| Compound | Space group | Case | Method | Remark | Result |
|---|---|---|---|---|---|
| Ta2Cu3IrAl2 | P4mm | - | HSE06 | doubtful: it includes the strain energy of another functional's geometry | heat of formation -0.32 eV atom⁻¹ |
| Cs2RbIr3S6 | Cm | - | PET-MAD-S 1.6 (machine-learned potential) | - | heat of formation -0.82 eV atom⁻¹ |
| VAsO5 | P4/nmm | in the VPO5 lattice | r²SCAN+D3(BJ) | without LO-TO splitting | top zone-centre optical mode 1042 cm^-1 |
| Pt3Mg | Cmmm | - | PET-OMat-S (machine-learned potential) | without LO-TO splitting | top zone-centre optical mode 260 cm^-1 |
| YZrN2 | R-3m | - | r²SCAN | - | bulk resistivity at room temperature 13.9 uOhm cm |
| Mg3Pd2AuGa3 | P-62m | - | PET-OMat-S (machine-learned potential) | - | elastic modulus C44 37.83 GPa; Poisson's ratio (Hill) 0.321; polycrystalline longitudinal elastic wave velocity v_l 4.070 km s⁻¹; v_t (polycrystal) 2.090 km s⁻¹; Θ_D (elastic) 269.6 K |
| ordered MgGa1.5Al0.5O4 | R3m | - | PET-OMAD-S (machine-learned potential) | - | volume 10.1 A^3/atom |
| CsCaLaBr6 | P312 | - | LDA | doubtful: it relaxed to a cell whose proportions differ from the given one's by over 8% | heat of formation -2.32 eV atom⁻¹ |
| Ag2SbS3 | Imm2 | - | LDA | - | softest optical mode frequency at q = 0 (negative if unstable) 31.67 cm^-1 |
| ScHfZnIn | P4mm | - | PET-OMat-S (machine-learned potential) | - | bulk modulus 84 GPa |
| NbO | Pm-3m | at 10 GPa | r²SCAN | - | electron-phonon mass enhancement parameter λ 0.492; electron mean free path λ (300 K) 9.160 nm |
| CdZn4Se5 | R3m | -2.25% biaxial strain in the (0001) plane | PET-MAD-S 1.6 (machine-learned potential) | - | softest optical mode frequency at q = 0 (negative if unstable) 30.29 cm^-1 |
| Sn3ZnO4 | Amm2 | - | r²SCAN+D3(BJ) | - | volume 17.2 A^3/atom |
| VPdNi2Ge2 | P4mm | - | HISS | - | calculated E_g 0.00 eV |
| Ti2ZnGe | P4/mmm | - | LDA | - | volume 14.5 A^3/atom |
| TaNbZn | P4/nmm | - | PBEsol | - | heat of formation 0.12 eV atom⁻¹ |